Mo adatom at a close-packed Ta(110) step / r2SCAN+rVV10 (remark: this method missed its lab check on barriers; the slab's magnetism may be an artefact) / ledge diffusion barrier, hopping at the foot of the step: 0.534 eV / Ehrlich–Schwöbel barrier via hopping (saddle-point energy at the step minus that on the terrace): 1.400 eV / saddle-point energy for step descent by exchange relative to the terrace-diffusion saddle point: -0.418 eV
single Al adatom at an Mn-substituted A-type step of Al(111), with every second edge atom replaced by Mn / r2SCAN+rVV10 (remark: this method missed its lab check on barriers; the search for paths was incomplete; the adatom is partly embedded, or the surface buckles under it; the added element's arrangement is assumed) / ledge diffusion barrier, hopping at the foot of the step: 0.517 eV